Calculated properties

At the DFT-PBE level, GeZnO2 (space group R-3m) (remark: without LO-TO splitting) shows a top optical phonon of 431 cm-1.

At the GW (G0W0 from LDA) level, Mo2S2SeTe (space group P3m1) (+3% biaxial strain in the (0001) plane) (remark: doubtful) shows a calculated band gap of 0.6 eV.

At the DFT-PBEsol level, a sheet of GaSe shows an ionization energy of 5.8 eV.

According to PBE+U, EuAu4Sn2 (space group I4/mcm) has a calculated gap between filled and empty bands at the mesh's k-points, which can be wider than the band gap (0 if under 0.1 eV) of 0.00 eV.

According to DFT-PBE, AlNbO4 (space group Cmmm) has a hole mass (harmonic mean over directions) of 1.713 m_e.

According to DFT-PBE, ordered Si0.5Ge0.5O2 (space group Cmmm) has a calculated band gap of 3.1 eV.

At the DFT-PBE level, RuCuAl4 (space group P4/nmm) ((001)-plane biaxial strain: -2%) shows a volume of 16 Å³/atom.

According to r2SCAN+SOC, HfPtSi4 (space group Amm2) (at 4 GPa) has a volume of 15 Å³/atom.